HSE06 predicts that Pt4SiGe3 in R3m (on the lattice of Sn4SiGe3) (remark: doubtful: a control may not isolate what it is meant to, or may not be quite as described) has a calculated band gap of 0.00 eV.

HISS gives Hf5In3 in Cmmm a density of states within about 0.2 eV of the Fermi level of 0.581 states/eV per atom.

PBEsol gives Sn5Se7 in C2/m (remark: doubtful: the average over energy may be far from the value at the Fermi level itself, and can even change the other way) a density of states within about 0.4 eV of the Fermi level of 0.315 states/eV per atom.

PBEsol gives W5Co in Cmmm a longest distance from Co to its first shell of neighbours of 2.689 Å.

PBEsol+SOC predicts that VSi4C5 in R3m has a density of states within about 0.2 eV of the Fermi level of 0.236 states/eV per atom, a largest spin moment on one atom of 0.366 μB and a largest orbital moment on one atom, in size of 0.005 μB.

vdW-DF2 gives AlBNP in C2/m (at 15 GPa) a calculated smallest direct gap of 1.858 eV.

SOGGA11 predicts that CrRhAs in P-62m (all spins aligned parallel) has a net magnetic moment of 1.23 μB/atom.

PBEsol+D3(BJ) gives stannite copper cadmium germanium selenide in I-42m (-3% equibiaxial strain in (100)) an energy relative to the unstrained cell of 6.759 meV/atom and a mean in-plane stress, positive in tension of -1.657 GPa.

PBEsol gives In2CS in P-4m2 (remark: without LO-TO splitting) a highest zone-center phonon frequency of 565 cm-1.

GFN1-xTB (tight binding) gives anatase TiO2 in I41/amd (-1% biaxial strain in the (001) plane) an energy relative to the unstrained cell of 1.402 meV/atom and a mean in-plane stress, positive in tension of -2.188 GPa.

PET-OMat-S (machine-learned potential) gives ScSi2 (scandium disilicide) in I4/mmm an energy relative to the Cmcm structure of 226.3 meV/atom.

AM05 gives In2GaBP4 in I-42m (remark: doubtful: it includes the strain energy of another functional's geometry) a formation energy of -0.15 eV/atom.